tetragonal Hf0.5Zr0.5O2 (P42/nmc) doped with carbon on 1.56% of the anion sites, charge-balanced by oxygen vacancies on 1.56% of the O sites (stress-free, Hf16Zr16CO62 SQS supercell, one configuration) was studied in HSE06 on r²SCAN+rVV10 geometries (remark: not checked against measurements), where its calculated band gap (counting any defect levels) equals 4.0 eV.
Cd-substituted ZnS in the zinc blende structure, with a Cd cation site fraction of 16.7% (stress-free, Zn40Cd8S48 SQS supercell, one configuration) was studied in r²SCAN (remark: the same calculation in HSE06 missed its lab check), where its calculated band gap (counting any defect levels) equals 2.4 eV.